Q: What does rVV10 give for AgNCO in Cmcm (+2% biaxial strain in (100), no Poisson relaxation)?
A: The lowest Γ-point phonon frequency excluding acoustic modes (imaginary reported as negative) is 30.91 cm⁻¹.

Q: What does PBEsol give for Y4RuNi3 in P4/mmm?
A: The lowest Γ-point phonon frequency excluding acoustic modes (imaginary reported as negative) is 52.75 cm⁻¹, the ρ_ph(300 K) in the ab plane is 13.26 uOhm cm, the c-axis ρ_e-ph at room temperature is 8.679 uOhm cm, the dimensionless electron–phonon coupling λ_el-ph is 0.201 and the conduction-electron mean free path at room temperature is 11.89 nm.

Q: What does SevenNet-l3i5 (machine-learned potential) give for GdCuMnGe₂ in I4̄m2 ((100)-plane biaxial strain: -2.4%)?
A: The lowest Γ-point phonon frequency excluding acoustic modes (imaginary reported as negative) is 82.32 cm⁻¹.

Q: What does EAM (force field) give for NiPd5 in Cmmm?
A: The lowest Γ-point phonon frequency excluding acoustic modes (imaginary reported as negative) is 116.1 cm⁻¹.

Task: estimate the PBEsol result for NiPtAl₂ in P4/mmm (-0.8% [001] uniaxial strain).
Answer: lowest Γ-point phonon frequency excluding acoustic modes (imaginary reported as negative) 110.9 cm⁻¹

Task: estimate the r2SCAN result for Heusler NbCo2Al in Fm-3m.
Answer: lowest Γ-point phonon frequency excluding acoustic modes (imaginary reported as negative) 223.9 cm⁻¹

Task: estimate the HSE06 result for Fr2Mn2BrCl5 in Amm2 (+0.8% uniaxial strain along [100]) (remark: not the ground state).
Answer: lowest Γ-point phonon frequency excluding acoustic modes (imaginary reported as negative) 18.33 cm⁻¹

Task: estimate the HSE06 result for Ni₃In₂Se₂ shandite.
Answer: lowest Γ-point phonon frequency excluding acoustic modes (imaginary reported as negative) 70.11 cm⁻¹

Q: What does PET-OMAD-S (machine-learned potential) give for TiPtCu₂ in I4/mmm?
A: The lowest Γ-point phonon frequency excluding acoustic modes (imaginary reported as negative) is 143.7 cm⁻¹.

Task: estimate the r2SCAN result for LaRuGe₂ in R3̄m.
Answer: lowest Γ-point phonon frequency excluding acoustic modes (imaginary reported as negative) 116.6 cm⁻¹

Q: What does PBEsol give for InGa₅As₆ in P3m1?
A: The lowest Γ-point phonon frequency excluding acoustic modes (imaginary reported as negative) is 33.22 cm⁻¹.

Task: estimate the HSEsol+SOC result for CsAgO₂ in C2/c.
Answer: lowest Γ-point phonon frequency excluding acoustic modes (imaginary reported as negative) 52.02 cm⁻¹

Q: What does PET-OMat-S (machine-learned potential) give for Ga2AlPSb2 in P3m1 (+2% biaxial strain in the (10-10) plane, other dimensions held)?
A: The lowest Γ-point phonon frequency excluding acoustic modes (imaginary reported as negative) is 44.90 cm⁻¹.

Q: What does BEEF-vdW give for RbY2TlS4 in P-6m2?
A: The lowest Γ-point phonon frequency excluding acoustic modes (imaginary reported as negative) is 37.17 cm⁻¹.

Q: What does HSE06 give for TiRhAl₄ in Cmmm?
A: The lowest Γ-point phonon frequency excluding acoustic modes (imaginary reported as negative) is -60.86 cm⁻¹.

Task: estimate the r2SCAN result for KNa2Au3SbP in R3m (+1.6% biaxial strain in the (0001) plane).
Answer: lowest Γ-point phonon frequency excluding acoustic modes (imaginary reported as negative) 30.71 cm⁻¹